First-principles data

We ran ωB97M-V/SMD//B3LYP-D4 on Si–Si scission by F⁻(aq) at SiF2-Si in a Si(100) cluster model (edge site, H-terminated Si10 cage) (3 further explicit waters, etchant at 1 mol/L, associative path) (remark: this method missed its lab check) and found that its log_10 of the second-order transition-state theory rate constant per bond in M⁻¹ s⁻¹ (25 °C, dilute limit) is 7.3.

We ran ωB97M-V/SMD//B3LYP-D4 on the aqueous oxidation of the Si-Si bond of SiH(OSiH3)2-SiH3 (a cluster model of silicon's native oxide) by HO2⁻ (3 further explicit waters, etchant at 1 mol/L, multistep oxidation) (remark: this method missed its lab check) and found that its log_10 of the second-order transition-state theory rate constant per bond in M⁻¹ s⁻¹ (25 °C, dilute limit) is 8.6.